Calculated properties

With HSE06 with spin-orbit coupling, we obtain for Li2GeTe3 (space group Imm2) a HSE06 spin splitting at the conduction band minimum of 15 meV, an Eg (HSE06+SOC) of 0.53 eV, a HSE06 VB-edge uniaxial spin fraction of 77 %, a valence-band-edge spin splitting calculated with HSE06 of 4 meV, a VBM Rashba splitting coefficient calculated with HSE06 of 0.15 eV Å and a direct–fundamental bandgap difference ΔEg in HSE06 with SOC of 0.19 eV. Calculations on monoclinic BeGe2F6 (space group C2, monoclinic) with HSE06 hybrid DFT yield a calculated VBM–CBM gap of 5.51 eV.